LDA gives IrCuAl₆ [#187] a theoretical VBM–CBM gap of 0.00 eV.
MS0 predicts that Hf2S3Te [C2/m] (+2% uniaxial strain along [010]) has a theoretical minimum vertical band gap of 0.484 eV.
PBEsol predicts that Ba₂Ni₂Pd₂Sb₃ [#119] has a theoretical VBM–CBM gap of 0.00 eV.
HISS gives MnFe₅Tl₄ [#123] (remark: doubtful: it relaxed to a cell whose proportions differ from the given one's by over 8%) a mean atomic volume of 19.0 A^3/atom.
HSE06 gives Sn₃P₄ [#215] a theoretical VBM–CBM gap of 1.53 eV.
LDA gives V7Ru [I4/mmm] a mean atomic volume of 12.6 A^3/atom.
HSE06 gives La₃AuN₃ [#123] (+2.25% uniaxial strain along [100], other dimensions held) a DOS near EF (about ±0.2 eV) of 0.229 states/eV per atom, an energy relative to the unstrained structure of 5.604 meV per atom and a uniaxial stress (tension positive) of 4.324 GPa.
PBE0 predicts that BaCu₂S₂ [#139] (+1.5% uniaxial strain along [110]) has a theoretical minimum vertical band gap of 1.610 eV. As measured, unstrained BaCu2S2 (α, Pnma) has a band gap of 2.3 eV.